Simulation summary

Q: What does RPBE on r²SCAN+rVV10 geometries give for an isolated Re atom on free-standing Stone-Wales-defected graphene (remark: the same calculation in r2SCAN+rVV10 missed its lab check; a second code binds it more weakly)?
A: The maximum binding energy over all sites, relative to the free atom (positive = bound) is 2.12 eV and the ETS − E_free atom for penetration through the sheet is 1.09 eV.